Crystal & Space group & System & Functional & Result \\
\hline
strontium bismuth niobium oxide (Sr$_2$BiNbO$_6$) & No. 12 & in the Ba$_2$BiNbO$_6$ lattice & HSE06 & calculated band gap E$_g$ 3.16 eV \\
TaIrCoAl & P4mm & - & r2SCAN & volume per atom 13.6 Å3/atom \\